{"formula": "AgCu2Sn4", "sg": "C2/m, #12", "xc": "DFT (r2SCAN)", "bulk modulus [GPa]": 72}
{"formula": "Cu2Nb2SeS5", "sg": "Cm, #8", "xc": "DFT (r2SCAN)", "density of states within about 0.2 eV of the Fermi level [states/eV per atom]": 0.058}